Calculated properties

hexagonal Zn3PdY3Si2 (space group P-62m) was studied in r2SCAN, where its unscreened plasma frequency equals 2.9 eV, its r.m.s. band velocity at the Fermi level equals 0.35 ×10⁶ m/s, its Fermi-level density of states g(EF) summed over spin equals 0.48 per eV per atom, its λ equals 0.43, its electron–phonon transport coupling constant λtr equals 0.50 and its phonon energy at 50% of the integrated transport EPC strength λtr equals 15 meV.
alpha-ThSi2-type lanthanum disilicide (space group I41/amd) was studied in r2SCAN, where its Drude plasma frequency in the a direction equals 5.1 eV and its ħω_p,c equals 4.7 eV.
Hf6CoBi2 (space group P-62m) was studied in PBEsol + SOC, where its unscreened plasma frequency equals 3.2 eV, its r.m.s. band velocity at the Fermi level equals 0.37 ×10⁶ m/s, its Fermi-level density of states g(EF) summed over spin equals 0.59 per eV per atom, its λ equals 0.46, its electron–phonon transport coupling constant λtr equals 0.59 and its phonon energy at 50% of the integrated transport EPC strength λtr equals 8.5 meV.
hexagonal InPtSc (space group P-62m) was studied in r2SCAN, where its Drude plasma frequency in the a direction equals 3.1 eV and its ħω_p,c equals 4.8 eV.
tetragonal Al8Fe4La (space group I4/mmm) was studied in PBEsol, where its ħω_p for each spin channel equals 1.8 eV, its DOS at EF per spin channel equals 0.34 per eV per atom, its λe-ph (spin-up and spin-down carriers, each) equals 0.33 and its transport e-ph coupling strength for each spin direction equals 0.32.
Within r2SCAN, cubic Ru3ScC (space group Pm-3m) is found to have an unscreened plasma frequency of 4.4 eV, a r.m.s. band velocity at the Fermi level of 0.48 ×10⁶ m/s, a Fermi-level density of states g(EF) summed over spin of 0.43 per eV per atom, a λ of 0.22, an electron–phonon transport coupling constant λtr of 0.25 and a phonon energy at 50% of the integrated transport EPC strength λtr of 19 meV.
rhombohedral Sc2AsS (space group R-3m) was studied in r2SCAN, where its unscreened plasma frequency equals 4.9 eV, its r.m.s. band velocity at the Fermi level equals 0.69 ×10⁶ m/s, its logarithmic average phonon frequency ω_log equals 23 meV, its Allen–Dynes root-mean-square phonon frequency ω2 equals 26 meV, its electron-phonon coupling constant λ times mean square phonon energy equals 210 meV² and its phonon energy at 50% of the integrated e-ph coupling strength λ equals 25 meV.
Within r2SCAN, tetragonal BiBa2 (space group I4/mmm) is found to have a Drude plasma frequency in the a direction of 2.2 eV and a ħω_p,c of 0.49 eV.
Within PBEsol, tetragonal europium disilicide (EuSi2) (space group I41/amd) is found to have a ħω_p for each spin channel of 1.8 eV, a DOS at EF per spin channel of 0.25 per eV per atom, a λe-ph (spin-up and spin-down carriers, each) of 0.22 and a transport e-ph coupling strength for each spin direction of 0.23.
Within PBEsol + SOC, hexagonal Ta3SnS6 (space group P63/mcm) is found to have an unscreened plasma frequency of 2.3 eV, a r.m.s. band velocity at the Fermi level of 0.41 ×10⁶ m/s, a logarithmic average phonon frequency ω_log of 17 meV, an Allen–Dynes root-mean-square phonon frequency ω2 of 23 meV, an electron-phonon coupling constant λ times mean square phonon energy of 140 meV² and a phonon energy at 50% of the integrated e-ph coupling strength λ of 16 meV.
Within r2SCAN, alpha-pentatantalum trisilicide is found to have an unscreened plasma frequency of 4.0 eV, a r.m.s. band velocity at the Fermi level of 0.55 ×10⁶ m/s, a logarithmic average phonon frequency ω_log of 19 meV, an Allen–Dynes root-mean-square phonon frequency ω2 of 23 meV, an electron-phonon coupling constant λ times mean square phonon energy of 180 meV² and a phonon energy at 50% of the integrated e-ph coupling strength λ of 17 meV.
tetragonal Al4IrY2Ge2 (space group I4/mmm) was studied in PBEsol + SOC, where its unscreened plasma frequency equals 2.9 eV, its r.m.s. band velocity at the Fermi level equals 0.56 ×10⁶ m/s, its logarithmic average phonon frequency ω_log equals 18 meV, its Allen–Dynes root-mean-square phonon frequency ω2 equals 21 meV, its electron-phonon coupling constant λ times mean square phonon energy equals 75 meV² and its phonon energy at 50% of the integrated e-ph coupling strength λ equals 18 meV.